Ni2(OH)3Cl [R-3m] / r²SCAN+U / Vzz(O): 10.7 ×10²¹ V/m² / electric field gradient asymmetry η at the oxygen nucleus: 0.23 / O NQCC (absolute value): 6.64 MHz / highest nuclear quadrupole resonance frequency of oxygen: 1.97 MHz / Vzz(H): 4.36 ×10²¹ V/m² / electric field gradient asymmetry η at the hydrogen nucleus: 0.02